Computed values

At the LAK level, La2RhPt3Sn4 [P-4m2] (at 4 GPa) shows an average DOS within approximately ±0.2 eV of the Fermi level of 0.542 states/eV per atom. At the TASK level, Cu1 Ga1 O6 Si2 [R3] (+2% biaxial strain in the (0001) plane, other dimensions held) (remark: doubtful) shows a directionally averaged hole effective mass (harmonic mean) of 4.736 m0.